Simulation summary

Crystal & Space group & System & Functional & Remark & Result \\
\hline
Pb$_4$SnS$_4$Se & Cm & (010) face, 4.2 Å film & HSE06 & - & electron affinity (EA) 2.9 eV \\
TiV$_3$ & Fm$\bar{3}$m & neutral $\mathrm{Vac_{V}}$ center (next to 4 Ti and 4 V), 32-atom cell & MGGAC & - & density of states N(E) averaged over approximately E$_F$ ± 0.4 eV 1.478 states/eV per atom \\
Ca8As5Se & I-4 & Si substituting for As (site 1 of 2), 1 in 10 & LDA & - & density of states N(E) averaged over approximately E$_F$ ± 0.4 eV 0.384 states/eV per atom \\
L21 MnCo$_2$Al & - & $\mathrm{Sn_{Mn}}$ center, 1 in 8 & r2SCAN & - & density of states N(E) averaged over approximately E$_F$ ± 0.4 eV 0.679 states/eV per atom; spin polarization near E$_F$ 21.62 %; net spin magnetization integrated over the cell 30.54 μ_B; maximum site-projected spin moment 3.053 μ_B \\
SrPdSi & P213 & (001) surface, 6.5 Å film & SCAN+rVV10 & - & E$_{vac}$ − E$_F$ 3.4 eV \\
ZrAuIn & P63/mmc & (11-20) surface, 9.6 Å film & r2SCAN & - & E$_{vac}$ − E$_F$ 4.3 eV \\
W$_2$Mo & Cmcm & (001) face, 8.9 Å film & PBEsol+DMFT & - & maximum long-time d-shell magnetic moment in the paramagnetic phase 0.104 μ_B; largest instantaneous d-electron local moment 1.779 μ_B; quasiparticle mass enhancement 1.041 \\
RhAsS & Pmn2$_1$ & (100) face, 9.1 Å film & SOGGA & doubtful: it includes the strain energy of another functional's geometry & surface energy 1.6 J m⁻² \\